Compound & Space group & Theory & Remark & Mixing energy relative to InGaAl$_{4}$N$_{6}$ and InGaSc$_{4}$N$_{6}$ in the Cm structure [meV per atom] \\
\hline
InGaSc2Al2N6 & Cm & PET-OMat-S (machine-learned potential) & doubtful: the cell and its end members may not have kept one structure & 55.47 \\